DFT results

surface step RuH* + H* → Ru* + H<sub>2</sub>* on a Ru(0001) surface by rev-vdW-DF2 (remark: this method puts whole depositions too far uphill) → energy change of the surface reaction, each species adsorbed on its own 0.47 eV
MoO(OH)Cl<sub>2</sub>(ads) → MoOCl<sub>2</sub>(ads) + OH(ads) on Mo(321) by optB88-vdW//rev-vdW-DF2 (remark: this method puts whole depositions too far uphill) → energy change of the surface reaction, each species adsorbed on its own -0.45 eV